DFT results

[SevenNet-0 (machine-learned potential)] Ag₂InRh₃ in P4/mmm: average volume per atom = 16.5 A^3/atom
[SevenNet-0 (machine-learned potential)] AgHF2 in P63/mmc: lowest q = 0 optical phonon frequency ν_opt (minus sign if imaginary) = 25.74 cm^-1
[PET-MAD-S 1.6+D3(BJ) (machine-learned potential)] AlGaNb2O8 in Cm, +0.5% uniaxial strain along [001]: energy relative to the unstrained structure = 0.201 meV/atom, σ (uniaxial, tension positive) = 1.085 GPa
[HSE06] YZn4Ga2 in Cmmm, at 5 GPa: calculated energy gap = 0.00 eV
[PET-MAD-S 1.6 (machine-learned potential)] HgPbSSe in P2/m, at 3 GPa: average volume per atom = 24.3 A^3/atom
[rev-vdW-DF2] CHgN₂ in P2₁/c, biaxial ε_∥ = -0.5%, (001) plane: median photon energy of the optical transitions = 5.892 eV, energy relative to the unstrained structure = 0.262 meV/atom, average in-plane stress (tensile positive) = -0.406 GPa
[MACE-MPA-0 (machine-learned potential)] Hf2Pt2Co2ZnGa in P-4m2, +2.25% uniaxial strain along [110]: energy relative to the unstrained structure = -3.721 meV/atom, σ (uniaxial, tension positive) = -2.580 GPa
[r2SCAN] Mg2Pd6B in Fm-3m: lattice parameter a = 8.060 angstrom, crystallographic density D_x = 8.853 g/cm3, mean nearest-neighbour (NN) spacing = 2.241 angstrom, shortest Mg nearest-neighbour distance = 2.850 angstrom, largest Mg–ligand distance in the first coordination shell = 2.850 angstrom
[r2SCAN+rVV10] Y2PdAu3Ga4 in P-4m2: calculated energy gap = 0.00 eV
[MGGAC] CoFe₆Pt₂Rh in P4mm: calculated energy gap = 0.00 eV
[SevenNet-l3i5 (machine-learned potential)] HfNiSi₃ in P2/m: formation energy from the elements = -0.57 eV per atom
[r2SCAN] Ag3CuAl4Te8 in P-4: effective mass of electrons = 0.14 mₑ